Calculated properties

1. molybdenum monocarbide (#187), fluorine trapped by the carbon vacancy, F coordinated by 6 Mo and 8 C, vacancy formation energy included, F from HF releasing H2, removed C referenced to elemental C: r2SCAN+rVV10 on rescaled r2SCAN geometries (remark: not checked against measurements) dissolution energy neglecting zero-point vibrations 2.00 eV, impurity solution energy after r2SCAN zero-point correction 1.95 eV
2. thermal ALD of Ru on Ru(10-15) from Ru(1,3-cyclohexadiene)(CO)3, followed by H2O, doses: 10 Pa for 2 s then 100 Pa for 10 s, with 5 s purges, chd: 1,3-cyclohexadiene: a mean-field microkinetic model on RPBE//rev-vdW-DF2 (worse than guessing on published processes) (remark: this model missed its lab check; every site acts as a step edge in the model; the precursor already loosens a ligand as it lands; the model has no sink for the precursor's carbon, so any that stays limits growth; unlimited, CVD-like growth from an endless supply of gas) net areal density of Ru atoms added per cycle at 200 °C 1.1 atoms/nm², net areal density of Ru atoms added per cycle at 400 °C 1900 atoms/nm²